Simulation summary

When O-site N near the a-HfO2/a-InGaZn4O7 interface (1.7 Å into the amorphous HfO2 from interface 2, at a site bonded to 3 Hf) is calculated with HSE06 (remark: one site in one model; a metastable level; includes a wider rearrangement of the stack; not converged with the cell's size; its depth differs with its charge; this method missed its lab check), the ε(+3/+2) − E_VBM, a-InGaZn4O7 is 2.09 eV, the conduction band minimum of amorphous InGaZn4O7 minus the (+3/+2) charge transition level is 0.39 eV, the ε(+3/+2) − E_VBM, a-HfO2 is 2.06 eV, the conduction band minimum of amorphous HfO2 minus the (+3/+2) charge transition level is 3.50 eV, the ε(+2/+1) − E_VBM, a-InGaZn4O7 is 1.68 eV and the conduction band minimum of amorphous InGaZn4O7 minus the (+2/+1) charge transition level is 0.79 eV. We ran TASK on N on O's site near the interface of amorphous Al2O3 on amorphous InGaZn4O7 (2.3 Å into the amorphous Al2O3 from interface 1, at a site bonded to 4 Al) (remark: one site in one model; a metastable level in HSE06; the glass itself may hold the carrier; includes a wider rearrangement of the stack; not converged with the cell's size; its depth differs with its charge; the same calculation in HSE06 missed its lab check) and found that its ε(+2/+1) − E_VBM, a-InGaZn4O7 is 0.62 eV.